DFT results

amorphous InGaZnO_x (In/Ga/Zn molar ratio 2/1/3), O atom (bonded to 2 In and 2 Zn; to 3 In and 2 Zn without the defect; 2.82 Å from the defect) at an O vacancy holding one H (charge +1; as H on metal; the missing O was bonded to 1 In and 2 Zn; nearest metals Zn at 2.0 Å, Zn at 2.2 Å, In at 2.5 Å, Zn at 3.0 Å and In at 3.1 Å) by LAK on r2SCAN geometries (remark: such values missed their lab check; a learned potential made the glass) → nuclear quadrupole coupling constant C_Q of ¹⁷O -2.32 MHz